First-principles data

InGaZnO<sub>4</sub> in the amorphous phase, In atom (bonded to 6 O; 3.83 Å from the defect) at an O vacancy holding one H (charge +1; as H on metal; the missing O was bonded to 1 In, 1 Ga and 2 Zn; nearest metals Ga at 2.0 Å, Zn at 2.2 Å, Zn at 2.4 Å, In at 3.0 Å and Ga at 3.1 Å) / r²SCAN (remark: such values missed their lab check, which had only other elements; a learned potential made the glass) / ¹¹⁵In C_Q: 163 MHz / η<sub>Q</sub>: 0.86